Computed values

Q: What does r2SCAN+rVV10//rev-vdW-DF2 give for the reaction N(CH3)2* → CH3NCH2* + H* on Mo(111) (remark: the same calculation in rev-vdW-DF2 missed its lab check)?
A: The activation barrier from the adsorbed reactant is 0.66 eV.

Q: What does r2SCAN+rVV10//rev-vdW-DF2 give for Hacac* → acac* + H* on the Rh(211) surface (Hacac: acetylacetone (enol), acac: acetylacetonate) (remark: the same calculation in rev-vdW-DF2 missed its lab check; the slab's lower magnetic state isn't used)?
A: The activation barrier from the adsorbed reactant is 0.74 eV and the energy of the transition state relative to the gas-phase reactant is -1.69 eV.

Task: estimate the r2SCAN+rVV10//rev-vdW-DF2 result for the reaction Ru(cymene)(chd)* → Ru(cymene)* + chd* on Ru(10-15) (chd: 1,3-cyclohexadiene, cymene: p-cymene) (remark: the same calculation in rev-vdW-DF2 missed its lab check).
Answer: activation barrier from the adsorbed reactant 0.54 eV and energy of the transition state relative to the gas-phase reactant -5.86 eV

Task: estimate the r2SCAN+rVV10//rev-vdW-DF2 result for the dissociation step *CCHCHCCCHCC → *CCHCHCCCHC + *C on the (211) facet of Ir (remark: the same calculation in rev-vdW-DF2 missed its lab check).
Answer: activation barrier from the adsorbed reactant 1.42 eV

Task: estimate the optB88-vdW//rev-vdW-DF2 result for CH2CHC* → CHCHC* + H* on the Si-terminated tetragonal MoSi2(112) surface (remark: the same calculation in rev-vdW-DF2 missed its lab check).
Answer: activation barrier from the adsorbed reactant 1.55 eV

Task: estimate the optB88-vdW//rev-vdW-DF2 result for the reaction dmap* → CH3N(CH3)CH2CH(CH2)O* + H* on Al-terminated θ-CuAl2(001) (dmap: 1-dimethylamino-2-propoxide) (remark: the same calculation in rev-vdW-DF2 missed its lab check).
Answer: activation barrier from the adsorbed reactant 1.68 eV

Task: estimate the RPBE//rev-vdW-DF2 result for MoO(NH3)Cl* → MoO(HCl)(NH2)* on the Mo/N-terminated β-Mo2N(001) surface (remark: only an estimate, as no saddle converged).
Answer: activation barrier from the adsorbed reactant 2.60 eV